Formula & Symmetry & Case & Functional & Result \\
\hline
AlSc3Mg2O8 & R-3m, rhombohedral & - & HISS & calculated minimum direct energy gap 7.047 eV \\
ordered In0.4Al0.6P & R3m, rhombohedral & - & r2SCANh+SOC & calculated minimum direct energy gap 2.742 eV \\
TiCa2O4 & I4/mmm, tetragonal & - & HSE & calculated minimum direct energy gap 3.798 eV \\
Zn2CdBe2Se5 & R3m, rhombohedral & - & HSE & calculated minimum direct energy gap 2.425 eV; hole effective mass (harmonic mean over directions) 0.500 m_0 \\
GaAuTi & F-43m, cubic & -2.4% biaxial strain in the (001) plane & GGA-PBEsol & calculated minimum direct energy gap 0.730 eV \\
InGa2As3 & Pmm2 & - & HISS & calculated minimum direct energy gap 1.171 eV \\
Sc2AlN3 & Immm & at 2.5 GPa & GW (G0W0@HSE06) & calculated minimum direct energy gap 3.150 eV \\
ordered AlAs0.5P0.25Sb0.25 & I-4, tetragonal & on the lattice of Ga4As2PSb & HSE & calculated minimum direct energy gap 1.744 eV \\